{"compound": "HCOOH/Cu(111) adsorption system", "method": "rev-vdW-DF2", "shortest bond from adsorbate O to surface Cu [Å]": 2.16, "longest O-C bond length within the adsorbate [Å]": 1.32, "C-H bond length within the adsorbate [Å]": 1.10, "O-H bond length within the adsorbate [Å]": 1.01}